Formula; Space group; Case; Functional; Remark; Result
cesium iridium sulfide (Cs4IrS4); C2/m; under uniaxial strain of +3% in the [100] direction; HLE17; not the ground state; magnetic moment 0.11 μB/atom
GeSe3; P21/m; -0.8% biaxial strain in the (001) plane; LAK; -; density of electronic states g(E) within roughly 0.2 eV on either side of the Fermi level 0.073 states/eV per atom
Cr4FeAl2O; P-3m1; -; TASK; -; magnetic moment 1.34 μB/atom
silver scandium aluminum selenide (AgSc4AlSe8); P-42m; under uniaxial strain of +1.2% in the [100] direction; OFR2; -; hole conductivity effective mass (directional harmonic mean) 1.313 mₑ